First-principles data

Within r²SCAN+rVV10, C$_{30}$H$_{44}$N$_2$O$_4$ [P-1, No. 2] is found to have a principal EFG component V$_{zz}$ at the N site of -8.91 ×10²¹ V/m², an asymmetry parameter of the electric field gradient at N of 0.21, an unsigned quadrupole coupling constant (QCC) of N of 4.40 MHz and a highest NQR transition frequency for N of 3.53 MHz.

Within r²SCAN+U, NpLiKBr$_5$ [C2/c, No. 15] is found to have a ΔH$_f$ of -1.90 eV per atom.

InMnPt$_2$ [I4/mmm, No. 139] was studied in r²SCAN, where its Fermi-level DOS projected onto Pt 5d orbitals (per eV per Pt atom) equals 0.16, its Fermi-level DOS projected onto Mn 3d orbitals (per eV per Mn atom) equals 0.33, its Fermi-level DOS projected onto In 5s orbitals (per eV per In atom) equals 0.036 and its Fermi-level DOS projected onto In 5p orbitals (per eV per In atom) equals 0.32.

Within r²SCAN, MoCaSr$_2$N$_4$ [Pmn2$_1$, No. 31] is found to have a mean Bader atomic volume of strontium of 19.3 Å^3, a mean Bader atomic volume of calcium of 14.3 Å^3, a mean Bader atomic volume of molybdenum of 12.6 Å^3 and a mean Bader atomic volume of nitrogen of 20.5 Å^3.

Within r²SCAN, BaZnOSe [Cmcm] is found to have a m$_e$* along a of 0.17 m_0, a conduction-band effective mass along b of 0.31 m_0 and an electron mass parallel to the c-axis of 0.48 m_0.

SnPd$_4$Mg [C2/m, No. 12] was studied in r²SCAN, where its ω$_p$ equals 6.10 eV, its root-mean-square Fermi velocity equals 7.94 ×10⁵ m/s, its figure of merit ρ$_{0λ}$ equals 10.9 ×10⁻¹⁶ Ω m², its ω$_p$,min equals 5.26 eV, its plasma frequency along the direction where it is highest equals 6.64 eV and its resistivity × MFP along the best axis equals 9.30 ×10⁻¹⁶ Ω m².

Within HSE, In$_2$Cs$_3$Cl$_7$ [I4/mmm, No. 139] is found to have a computed energy band gap of 0.00 eV.

Within r²SCAN, Mn2RhN [R3m] is found to have an ω$_p$ of 3.77 eV, a root-mean-square Fermi velocity of 3.60 ×10⁵ m/s, a figure of merit ρ$_{0λ}$ of 13.2 ×10⁻¹⁶ Ω m², an ω$_p$,min of 3.72 eV, a plasma frequency along the direction where it is highest of 3.80 eV and a resistivity × MFP along the best axis of 12.5 ×10⁻¹⁶ Ω m².

AuTeI$_3$ [P1, No. 1] was studied in r²SCAN+rVV10, where its ΔE$_{hull}$ equals 91 meV atom⁻¹, its cohesive energy equals 2.16 eV per atom, its mass density equals 6.09 g cm⁻³ and its spin-orbit-corrected formation energy per atom equals -0.001 eV per atom.

Hf$_2$N$_2$Se [P-3m1, No. 164] was studied in r²SCAN, where its principal EFG component V$_{zz}$ at the Hf site equals 10.3 ×10²¹ V/m², its asymmetry parameter of the electric field gradient at Hf equals 0.00, its unsigned quadrupole coupling constant (QCC) of Hf equals 839 MHz, its highest NQR transition frequency for Hf equals 180 MHz, its principal EFG component V$_{zz}$ at the N site equals -0.82 ×10²¹ V/m² and its asymmetry parameter of the electric field gradient at N equals 0.00.

Within r²SCAN+rVV10, KTaCl6 [C2/c] is found to have an electron effective mass of 2.60 m_0.

MoO2 [Fm-3m] was studied in HSE, where its computed direct band gap equals 3.59 eV.